A complex of a Ca-for-Hf substitution and interstitial Li (Ca<sub>Hf</sub>–Li<sub>i</sub>) in monoclinic hafnium oxide (charge 0, spin 1/2, about C1 symmetry, nucleus: O with 3 Hf at 2.11 to 2.15 Å and 1 O at 2.29 Å, 2.29 Å from the atom with the most spin) was studied in HSE06 hybrid DFT (remark: this charge is never the stable one), where its oxygen-17 hyperfine interaction tensor eigenvalue closest to zero equals 4.75 MHz, its principal component of A(¹⁷O) with the second-largest magnitude equals 5.77 MHz, its largest-magnitude principal value of the ¹⁷O hyperfine tensor equals -182 MHz and its core contribution to the ¹⁷O Fermi contact term equals 53.3 MHz.

Within HSE06 hybrid DFT, a complex of a Ge-for-Al substitution and a Zn-for-Al substitution (GeAl–ZnAl) in alpha-alumina (space group R-3c) (charge -1, spin 1/2, about C3 symmetry, nucleus: O with 4 Al at 1.83 to 2.00 Å, 4.24 Å from the atom with the most spin, mean of 3 alike) (remark: this charge is never the stable one) is found to have an oxygen-17 hyperfine interaction tensor eigenvalue closest to zero of -5.41 MHz, a principal component of A(¹⁷O) with the second-largest magnitude of -5.47 MHz, a largest-magnitude principal value of the ¹⁷O hyperfine tensor of -7.79 MHz and a core contribution to the ¹⁷O Fermi contact term of 0.44 MHz.